Yb4Os7Ge6 (Im-3m): calculated and measured properties

Lattice constant a. Calculations give 8.268 Å with DFT-r2SCAN. In the lab it is 8.288 Å (U4Re7Si6 type).